Within TM, Fe2CoGe (space group #216) is found to have a density of states within about 0.4 eV of the Fermi level of 0.521 states/eV per atom, a spin polarisation near the Fermi level of 18.15 % and a largest spin moment on one atom of 2.646 μB.

Within PBEsol, La4RuCuAu2 (space group #25) is found to have a density of states within about 0.4 eV of the Fermi level of 0.798 states/eV per atom, a shear modulus (Hill average) of 18.49 GPa, a Young's modulus (Hill average) of 50.91 GPa, a highest zone-centre vibration of the computed cell of 139.5 cm⁻¹, an energy of mixing from La4RuCu3 and La4RuAu3 in the Pmm2 structure of 4.047 meV/atom and a Poisson's ratio (Hill average) of 0.376.

Within HSE06, a substitutional Ta impurity at the Ti site in TiCoPtAl (space group #119) (sublattice concentration 1/8) (remark: doubtful: the average over energy may be far from the value at the Fermi level itself, and can even change the other way) is found to have a density of states within about 0.4 eV of the Fermi level of 0.325 states/eV per atom.

A substitutional As impurity at the Se site (2-fold site) in PtTeSe4 (space group #12) (sublattice concentration 1/24) was studied in N12, where its density of states within about 0.4 eV of the Fermi level equals 0.377 states/eV per atom.

Within PBEsol, Ag11CuSn3Sb (space group #25) is found to have a density of states within about 0.4 eV of the Fermi level of 0.261 states/eV per atom.

Within PBEsol, neutral antisite Pt on the Bi sublattice in Pt5SiBi (space group #123) (calculated in a cell of 28 atoms) (remark: doubtful: the average over energy may be far from the value at the Fermi level itself, and can even change the other way) is found to have a density of states within about 0.4 eV of the Fermi level of 0.488 states/eV per atom.

A substitutional Ag impurity at the Ga site in V2GaC (space group #194) (sublattice concentration 1/8) was studied in r2SCAN, where its density of states within about 0.4 eV of the Fermi level equals 0.571 states/eV per atom.

Ba3NiRu2Ir3As6 (space group #22) was studied in BEEF-vdW, where its density of states within about 0.4 eV of the Fermi level equals 0.583 states/eV per atom.

Mg2RhAu4 (space group #139) was studied in PBEsol, where its density of states within about 0.4 eV of the Fermi level equals 0.394 states/eV per atom.

Within LDA, θ-Al2Cu (space group I4/mcm) is found to have a density of states within about 0.4 eV of the Fermi level of 0.337 states/eV per atom.

Within AM05, a substitutional In impurity at the Ga site in LaCo3Ga2 (space group #191) (sublattice concentration 1/12) is found to have a density of states within about 0.4 eV of the Fermi level of 1.107 states/eV per atom, a spin polarisation near the Fermi level of -39.97 %, a net spin moment of the cell of 8.792 μB and a largest spin moment on one atom of 1.014 μB.

Within PBEsol, a substitutional Ni impurity at the Ge site (site 1 of 2) in Y8Ge5Te (space group #82) (sublattice concentration 1/10) is found to have a density of states within about 0.4 eV of the Fermi level of 0.628 states/eV per atom.

A substitutional P impurity at the Ge site (site 1 of 5) in SnSi6C2Ge5 (space group #1) (sublattice concentration 1/10) was studied in PBEsol, where its density of states within about 0.4 eV of the Fermi level equals 0.167 states/eV per atom.

The neutral Ge self-interstitial in ordered Sn0.375Ge0.5625Si0.0625 (space group #8) (calculated in a cell of 32 atoms) was studied in PBEsol (remark: doubtful: it relaxed to a cell whose proportions differ from the given one's by over 8%), where its density of states within about 0.4 eV of the Fermi level equals 0.286 states/eV per atom.

Within AM05, RuPt2Ni2Al5 (space group #99) is found to have a density of states within about 0.4 eV of the Fermi level of 0.394 states/eV per atom.

TiVMo2N4 (space group #10) was studied in vdW-DF3-opt1, where its density of states within about 0.4 eV of the Fermi level equals 0.423 states/eV per atom.

Y3Rh2ZnAu2 (space group #40) was studied in r2SCAN, where its density of states within about 0.4 eV of the Fermi level equals 0.558 states/eV per atom and its energy of mixing from Y3Rh2Au3 and Y3Rh2Zn3 in the P-62m structure equals -19.90 meV/atom.

Within r²SCAN+D3(BJ), Pd2Cd (space group #2) is found to have a density of states within about 0.4 eV of the Fermi level of 0.433 states/eV per atom.

Within PBEsol, a substitutional C impurity at the B site in CrB-type MnB (8.33% C doping) is found to have a density of states within about 0.4 eV of the Fermi level of 0.647 states/eV per atom, a spin polarisation near the Fermi level of 19.90 %, a net spin moment of the cell of 19.5 μB and a largest spin moment on one atom of 1.687 μB.

A neutral vacant Ag site (next to 2 Zn) in Ca2Ag5Zn2 (space group #123) (calculated in a cell of 36 atoms) was studied in WC, where its density of states within about 0.4 eV of the Fermi level equals 0.395 states/eV per atom.

Within HSE06, ordered ScSe0.25S0.75 (space group #221) is found to have a density of states within about 0.4 eV of the Fermi level of 0.459 states/eV per atom.

Within optPBE-vdW, V5S4 (space group #87) is found to have a density of states within about 0.4 eV of the Fermi level of 0.654 states/eV per atom.

Within HSE06, HfTa4Nb2C7 (space group #2) is found to have a density of states within about 0.4 eV of the Fermi level of 0.244 states/eV per atom.

A neutral vacant Ni site in TiNbNi (space group #46) (calculated in a cell of 24 atoms) was studied in PBEsol, where its density of states within about 0.4 eV of the Fermi level equals 1.149 states/eV per atom.